Calculated properties

We ran HSE06 on r2SCAN+rVV10 geometries on a free-standing (011) film of 6 cation layers cut from polar orthorhombic (Pca21) ZrO2 (polar axis c, with 1 × (OH⁻ added on the positive face and H⁺ added on the negative face) per 38 Å² cell) (remark: not checked against measurements; rough, as the bare film leaves this phase) and found that its reaction energy relative to the bare film per pair of charges added to the surfaces, with uptake of H2O (negative if favorable) is -0.355 eV.
We ran r2SCAN+rVV10 on the reaction O-H* + Ru(dmpd)2 → O-Ru(dmpd)* + Hdmpd (Ru(dmpd)2 = bis(2,4-dimethylpentadienyl)ruthenium) on amorphous WO3 with 4.1 OH per nm² (a model of tungsten's native oxide) (1.46 nm² cell) (remark: this method missed its lab check on barriers; a lower path may exist; one patch of a glass that a learned potential made; the saddle may be that of another motion) and found that its energy barrier with respect to the adsorbed state is 0.38 eV and its ETS relative to the separated reactants is -0.83 eV.
We ran rev-vdW-DF2 on solid Rh(C12H21Si)(C2H4)2 (C12H21Si has SMILES Cc1c(C)c([Si](C)(C)C)[c-](C)c1C) (molecular solid crystallizing in P-1, primitive cell containing 2 formula units) and found that its density is 1.424 g/cm^3.
When interstitial H near the SiO2/Si(111) interface (z = 0.1 Å into a-SiO2 (z = 0 at interface 2), nearest bonded atoms 2 Si at q = +1 and 1 Si at q = -1) is calculated with HSE (remark: one site in one model), the total spin moment in charge state 0 is 1 μ_B, the shortest bond distance from the H atom, to a neighbouring Si, charge state 0 is 1.497 Å, the net atomic charge on the H atom from IAO population analysis, charge state 0 is -0.12 e and the largest Hirshfeld atomic magnetic moment, on Si, in charge state 0 is 0.43 μ_B.